RhMgSi$_{3}$ (Imm2)
functional: r²SCAN
compression modulus: 112 GPa